r²SCAN gives Hf on Al's site next to interstitial N in wurtzite AlN [P63mc] (charge -2, Cs symmetry, local vibrational mode: the 3rd highest of 3, mostly of atoms other than the defect's N) an isotope shift of the harmonic wavenumber (¹⁵N in place of ¹⁴N at the defect's N) of -2.4 cm-1 and an isotope shift of the harmonic wavenumber (¹⁵N in place of ¹⁴N at an N 2.31 Å from the defect's N) of -26.1 cm-1. r²SCAN predicts that interstitial N in β-Ga2O3 [C2/m] (charge -1, at a 3-fold site of O, Cs symmetry, local vibrational mode: the only one, mainly a stretch of O-N) (remark: its lab check passed, but had no case like this) has an isotope shift of the harmonic wavenumber (¹⁵N in place of ¹⁴N at the defect's N) of -14.1 cm-1 and an isotope shift of the harmonic wavenumber (¹⁸O in place of ¹⁶O at an O 1.43 Å from the defect's N) of -31.7 cm-1. r²SCAN predicts that the H–Be complex (H$_{i}$–Be$_{Si}$) in 4H-SiC (4H polytype, charge -1, nearly C3v symmetry, local vibrational mode: the 3rd highest of 4, in a phonon gap) (remark: its lab check passed, but had no case like this) has an isotope shift of the harmonic wavenumber (D in place of the defect's H) of -11.5 cm-1, a harmonic H/D wavenumber ratio (D in place of the defect's H) of 1.017 and an isotope shift of the harmonic wavenumber (¹³C in place of ¹²C at a C 1.07 Å from the defect's H) of -12.4 cm-1. r²SCAN gives the Si–N complex (Si$_{In}$–N$_{O}$) in bixbyite In$_{2}$O$_{3}$ (charge +3, C1 symmetry, local vibrational mode: the 5th highest of 6, mostly of atoms other than the defect's N and Si, in a phonon gap) (remark: its lab check passed, but had no case like this) an isotope shift of the harmonic wavenumber (³⁰Si in place of ²⁸Si at the defect's Si) of -1.0 cm-1.